Simulation summary

| formula | symmetry | case | method | remark | result |
|---|---|---|---|---|---|
| trigonal CdPb₅S₆ | P3̄m1 | (101̄0) surface plane, 3.6-Å-thick slab | MS-PBEl | - | ionization energy 4.5 eV |
| tetragonal As₄Ca₂CoNi₃ | P4̄m2 | neutral nickel interstitial (Niᵢ), 30-atom host supercell, chemical potentials taken from the elemental phases | TM | doubtful: it includes the strain energy of another functional's geometry | defect formation energy 1.6 eV |
| hexagonal GaHf₂Mn₃ | P6₃/mmc | - | GGA-PBEsol | - | volume 14 Å³/atom |
| C-type Lu₂O₇Si₂ | - | iridium on the lutetium site (Ir(Lu)), 1-in-6 replacement | SevenNet-l3i5 (machine-learned potential) | - | substitution energy 10.0 eV |
| Co2PtNi3Al6 | P2/m | (100) surface, 6.1 Å film | HSE | doubtful: it includes the strain energy of another functional's geometry | surface energy 1.9 J/m2 |
| triclinic AuMgO₆Se₂ | P1̄ | neutral oxygen interstitial (Oᵢ), simulation box of 30 atoms | GGA-PBEsol | doubtful: it relaxed to a cell whose proportions differ from the given one's by over 8% | density of states within about 0.4 eV of the Fermi level 0.112 states/eV per atom |
| tetragonal AsSbSr₄ | P4/mmm | yttrium on the strontium site (Y(Sr)), 1-in-16 replacement | r²SCAN | - | lattice constant a 5.354 Å; lattice constant c 7.622 Å; mean distance from the doped site to its 10 nearest neighbours 3.549 Å; change in volume per atom -1.658 % |
| Be2Hf | P6/mmm | - | r²SCAN | - | density of states within about 0.4 eV of the Fermi level 0.510 states/eV per atom |
| AuCu | R-3m | (11-20) surface, 12.7 Å film | BLYP | doubtful: it includes the strain energy of another functional's geometry | surface energy 0.9 J/m2 |
| orthorhombic Al₄AsP₃ | Pmm2 | neutral arsenic on the phosphorus site (As(P)) (site 1 of 2), simulation box of 32 atoms | HSE | - | calculated widest gap near the Fermi level 2.019 eV; calculated gap between filled and empty levels 2.019 eV |
| PdIn | Pm-3m | Cd substituting for Pd, 1 in 16 | GGA-PBEsol | - | density of states within about 0.4 eV of the Fermi level 0.335 states/eV per atom |
| CaSe2O5 | C2/c | (001) surface, 8.0 Å film | r2SCAN+D3(BJ) | - | ionization energy 6.6 eV |